Calculated properties

crystal  symmetry  method  result
SrCoSbO5  C2/c  HSE  theoretical least direct gap 3.14 eV; theoretical band gap with spin-orbit coupling 3.06 eV
Na17Al5O16  Cm  HSE  theoretical least direct gap 4.21 eV; theoretical band gap with spin-orbit coupling 4.12 eV
Au3VTe4  P-43m  HSE  theoretical least direct gap 1.23 eV; theoretical band gap with spin-orbit coupling 0.81 eV; theoretical least direct gap with spin-orbit coupling 1.25 eV
HfTi2Ni4Sb4  I-42m  HSE  theoretical least direct gap 1.41 eV; theoretical band gap with spin-orbit coupling 0.87 eV; theoretical least direct gap with spin-orbit coupling 1.39 eV
LaIrF6  Fm-3m  HSE  theoretical least direct gap 4.47 eV; theoretical band gap with spin-orbit coupling 4.15 eV; theoretical least direct gap with spin-orbit coupling 4.19 eV
Rb2HgSe  Fm-3m  HSE  theoretical least direct gap 2.77 eV; theoretical band gap with spin-orbit coupling 2.49 eV; theoretical least direct gap with spin-orbit coupling 2.49 eV
BaSbF5  Pbcm  HSE  theoretical least direct gap 6.22 eV; theoretical band gap with spin-orbit coupling 6.10 eV; theoretical least direct gap with spin-orbit coupling 6.18 eV
K2GaAlF6  R-3  HSE  theoretical least direct gap 5.74 eV; theoretical band gap with spin-orbit coupling 5.61 eV
C28H28CuN2O8  P-1  HSE  theoretical least direct gap 2.87 eV
C12H12CrO6  R3  HSE  theoretical least direct gap 4.40 eV; theoretical band gap with spin-orbit coupling 4.39 eV
Cm2O2(CN2)  P-3m1  HSE  theoretical least direct gap 4.57 eV; theoretical band gap with spin-orbit coupling 4.19 eV
NiGeIrO6  P-31c  HSE  theoretical least direct gap 1.47 eV